r²SCAN predicts that TaSiCSn in Pmm2 (at the lattice parameters of PbSiCSn) has a reflectance (589 nm) of 38.95 %, a refractive index at a wavelength of 589 nm of 2.686, an imaginary part of the refractive index at 589 nm of 2.003, a refractive index at a wavelength of 193 nm of 1.515 and an imaginary part of the refractive index at 193 nm of 2.116.

PBEsol gives stannite Cu2HgSnSe4 in I-42m (under biaxial strain of -2% in the (001) plane) a reflectance (589 nm) of 32.38 %, a refractive index at a wavelength of 589 nm of 3.061, an imaginary part of the refractive index at 589 nm of 1.272, a refractive index at a wavelength of 193 nm of 1.812 and an imaginary part of the refractive index at 193 nm of 1.966.

rev-vdW-DF2 predicts that SiS3 in P21/m (pressurized to 1.5 GPa) has a reflectance (589 nm) of 37.71 %, a refractive index at a wavelength of 589 nm of 2.608, an imaginary part of the refractive index at 589 nm of 1.931, a refractive index at a wavelength of 193 nm of 2.266 and an imaginary part of the refractive index at 193 nm of 2.338.

r²SCAN gives Ti2Ru6C in Fm-3m a reflectance (589 nm) of 62.52 % and a refractive index at a wavelength of 193 nm of 1.367.

r2SCAN+D3(BJ) predicts that ScBiSb2S3Te3 in Pm has a reflectance (589 nm) of 51.49 %, a refractive index at a wavelength of 589 nm of 5.029, a refractive index at a wavelength of 193 nm of 0.987 and an imaginary part of the refractive index at 193 nm of 1.665.

rev-vdW-DF2 gives HfZrI4Cl2 in C2 (under biaxial strain of +1% in the (001) plane) a reflectance (589 nm) of 14.46 %, a refractive index at a wavelength of 589 nm of 2.224, an imaginary part of the refractive index at 589 nm of 0.070, a refractive index at a wavelength of 193 nm of 2.227 and an imaginary part of the refractive index at 193 nm of 1.208.

r²SCAN predicts that Pd12AuGe3 in P4/mmm has a reflectance (589 nm) of 65.46 %, a refractive index at a wavelength of 589 nm of 3.117, an imaginary part of the refractive index at 589 nm of 4.376, a refractive index at a wavelength of 193 nm of 1.259 and an imaginary part of the refractive index at 193 nm of 1.707.

PBEsol predicts that Pd7PbSb2 in Fmmm (at the lattice parameters of Pd7PbAs2) has a reflectance (589 nm) of 63.33 %, a refractive index at a wavelength of 589 nm of 2.012, an imaginary part of the refractive index at 589 nm of 3.588, a refractive index at a wavelength of 193 nm of 1.571 and an imaginary part of the refractive index at 193 nm of 1.627.

BEEF-vdW predicts that Zn3Ge in Pmmn (at the lattice parameters of Cu3Ge) has a reflectance (589 nm) of 86.88 %, a refractive index at a wavelength of 589 nm of 2.022, an imaginary part of the refractive index at 589 nm of 7.247, a refractive index at a wavelength of 193 nm of 0.273 and an imaginary part of the refractive index at 193 nm of 2.266.

r²SCAN predicts that Ga3Al5N7P in P3m1 has a reflectance (589 nm) of 14.62 %, a refractive index at a wavelength of 589 nm of 2.234, an imaginary part of the refractive index at 589 nm of 0.089, a refractive index at a wavelength of 193 nm of 2.614 and an imaginary part of the refractive index at 193 nm of 1.316.

r²SCAN gives Cr4FeAl5 in P4/mmm a reflectance (589 nm) of 50.21 %, a refractive index at a wavelength of 589 nm of 3.472, an imaginary part of the refractive index at 589 nm of 2.810, a refractive index at a wavelength of 193 nm of 2.389 and an imaginary part of the refractive index at 193 nm of 2.004.

When unstrained In (I4/mmm) is measured, the refractive index is 1.02 (at 500 nm). TM predicts that face-centered tetragonal In (+3% axial strain in the [001] direction) has a reflectance (589 nm) of 91.21 %, a refractive index at a wavelength of 589 nm of 0.937, an imaginary part of the refractive index at 589 nm of 6.233, a refractive index at a wavelength of 193 nm of 0.090 and an imaginary part of the refractive index at 193 nm of 1.790.

mBEEF gives ordered Sn0.5Si0.5C3 in Amm2 (+2% axial strain in the [010] direction) (remark: doubtful: the k-mesh, or the interpolation on it, may be too coarse) a reflectance (589 nm) of 15.71 %, a refractive index at a wavelength of 589 nm of 1.398 and an imaginary part of the refractive index at 589 nm of 0.940.

PBEsol predicts that In2ZnSiO4 in C2/m (under biaxial strain of +1.5% in the (001) plane) has a reflectance (589 nm) of 40.83 %, a refractive index at a wavelength of 589 nm of 2.976, an imaginary part of the refractive index at 589 nm of 2.076, a refractive index at a wavelength of 193 nm of 1.558 and an imaginary part of the refractive index at 193 nm of 0.962.

r²SCAN gives CuCd2GaTe4 in Pmn21 a reflectance (589 nm) of 30.63 %, a refractive index at a wavelength of 589 nm of 3.353, a refractive index at a wavelength of 193 nm of 1.541 and an imaginary part of the refractive index at 193 nm of 2.212.

rev-vdW-DF2 gives AgAuS2 in C2/m (biaxially strained by +2.25% in the (010) plane, cell otherwise fixed) a reflectance (589 nm) of 43.36 %, a refractive index at a wavelength of 589 nm of 2.677, an imaginary part of the refractive index at 589 nm of 2.321, a refractive index at a wavelength of 193 nm of 1.531 and an imaginary part of the refractive index at 193 nm of 1.845.

PBEsol predicts that Ru4Pd4Ni in I4/mmm (+2% axial strain in the [001] direction) has a reflectance (589 nm) of 77.35 %, a refractive index at a wavelength of 589 nm of 2.617, an imaginary part of the refractive index at 589 nm of 5.757, a refractive index at a wavelength of 193 nm of 0.775 and an imaginary part of the refractive index at 193 nm of 2.086.

r²SCAN gives Ni3AgIn5 in I-4m2 a reflectance (589 nm) of 55.97 %, a refractive index at a wavelength of 589 nm of 2.372, an imaginary part of the refractive index at 589 nm of 3.191, a refractive index at a wavelength of 193 nm of 0.839 and an imaginary part of the refractive index at 193 nm of 1.892.

mTASK predicts that ordered Zr3Ge0.5Si0.5 in P-6m2 has a reflectance (589 nm) of 52.52 %, a refractive index at a wavelength of 589 nm of 3.081, an imaginary part of the refractive index at 589 nm of 3.050, a refractive index at a wavelength of 193 nm of 2.145 and an imaginary part of the refractive index at 193 nm of 2.376.

PBEsol predicts that Sc3As2Se in P-3m1 (+1.5% uniaxial strain along [11-20]) has a reflectance (589 nm) of 35.91 %, a refractive index at a wavelength of 589 nm of 3.288, an imaginary part of the refractive index at 589 nm of 1.461, a refractive index at a wavelength of 193 nm of 1.820 and an imaginary part of the refractive index at 193 nm of 2.032.

WC gives Pt3AgIn2 in P4/mmm (remark: doubtful) a reflectance (589 nm) of 54.79 %, a refractive index at a wavelength of 589 nm of 2.621 and an imaginary part of the refractive index at 589 nm of 3.175.

r²SCAN predicts that Hg3BiI3 in Pm (-4.5% [010] uniaxial strain, lateral dimensions fixed) has a reflectance (589 nm) of 29.16 %, a refractive index at a wavelength of 589 nm of 3.110, an imaginary part of the refractive index at 589 nm of 0.818, a refractive index at a wavelength of 193 nm of 1.721 and an imaginary part of the refractive index at 193 nm of 1.624.

HSE06+BSE gives B1 MgTe a reflectance (589 nm) of 29.92 % and a refractive index at a wavelength of 589 nm of 3.415.

MN15-L predicts that Zr3Pt3Al2Ga in Amm2 has a reflectance (589 nm) of 58.45 %, a refractive index at a wavelength of 589 nm of 3.720, an imaginary part of the refractive index at 589 nm of 3.679, a refractive index at a wavelength of 193 nm of 1.641 and an imaginary part of the refractive index at 193 nm of 2.118.

PBEsol gives WTi3S4Se4 in R3m a reflectance (589 nm) of 34.29 %, a refractive index at a wavelength of 589 nm of 2.421, an imaginary part of the refractive index at 589 nm of 1.742, a refractive index at a wavelength of 193 nm of 1.606 and an imaginary part of the refractive index at 193 nm of 1.820.

vdW-DF2 predicts that BaW2O6 in P-31m has a reflectance (589 nm) of 8.891 %, a refractive index at a wavelength of 589 nm of 1.850, an imaginary part of the refractive index at 589 nm of 0.013, a refractive index at a wavelength of 193 nm of 1.780 and an imaginary part of the refractive index at 193 nm of 0.551.

Experimentally, ZrSi2 (Cmcm) has a refractive index of 3.544. LDA predicts that C49 ZrSi2 has a reflectance (589 nm) of 54.02 %, a refractive index at a wavelength of 589 nm of 4.468, an imaginary part of the refractive index at 589 nm of 2.995, a refractive index at a wavelength of 193 nm of 1.465 and an imaginary part of the refractive index at 193 nm of 2.984.

mBEEF gives hexagonal Nb5Si3 a reflectance (589 nm) of 57.70 %, a refractive index at a wavelength of 589 nm of 3.755, an imaginary part of the refractive index at 589 nm of 3.591, a refractive index at a wavelength of 193 nm of 2.009 and an imaginary part of the refractive index at 193 nm of 2.269.

r²SCAN gives KRuS3 in R-3m (remark: doubtful: the cells may differ in a second way, such as a distortion that only some of them made, so their differences needn't come from the stated change) a reflectance (589 nm) of 33.47 %, an imaginary part of the refractive index at 589 nm of 1.698, a refractive index at a wavelength of 193 nm of 2.006 and an imaginary part of the refractive index at 193 nm of 1.429.

LDA gives Sr2LuInTe4 in P2/m (pressurized to 3 GPa) a reflectance (589 nm) of 35.34 %, a refractive index at a wavelength of 589 nm of 3.728, an imaginary part of the refractive index at 589 nm of 0.842, a refractive index at a wavelength of 193 nm of 1.011 and an imaginary part of the refractive index at 193 nm of 2.061.

r²SCAN gives YPd5Se in P4/mmm (+3% uniaxial strain along [001]) a reflectance (589 nm) of 53.63 %, a refractive index at a wavelength of 589 nm of 3.095, an imaginary part of the refractive index at 589 nm of 3.151, a refractive index at a wavelength of 193 nm of 1.268 and an imaginary part of the refractive index at 193 nm of 1.791.

LAK predicts that In2AlN2As in P3m1 (remark: doubtful) has a reflectance (589 nm) of 39.81 %, a refractive index at a wavelength of 589 nm of 2.169 and a refractive index at a wavelength of 193 nm of 1.653.